[HSE] BaZnGa (Pnma) (remark: doubtful: it includes the strain energy of another functional's geometry): ΔEf = -0.33 eV per atom
[SOGGA] LaIrIn4 (Pmma), (001) surface, 14.9 Å film (remark: doubtful: it includes the strain energy of another functional's geometry): surface energy γ = 1.07 J/m²
[TPSS] Se2W3 (I4/mmm): density of electronic states g(E) within roughly 0.4 eV on either side of the Fermi level = 0.749 states/eV per atom
[r²SCAN+D3(BJ)] MgCd4O5 (I4/m), (001) surface, 6.9 Å film: electron affinity (EA) = 4.15 eV
[HSE] HfSnZr(10-10) slab (P-62m), t_film = 13.3 Å: WF = 3.84 eV
[PET-MAD-S 1.6 (machine-learned potential)] BaIn2Te4(1 0 0) slab (I422), t_film = 12.7 Å: surface energy γ = 0.20 J/m²
[SevenNet-l3i5 (machine-learned potential)] Ga5AlN5As (Cm), O substituting for N (site 3 of 5), 1 in 15: substitution energy = -1.27 eV
[r²SCAN] Sc4IrPd3 (P4/mmm), neutral Ir-on-Sc antisite (next to 4 Ir, 4 Pd and 6 Sc), 32-atom cell: density of electronic states g(E) within roughly 0.4 eV on either side of the Fermi level = 0.606 states/eV per atom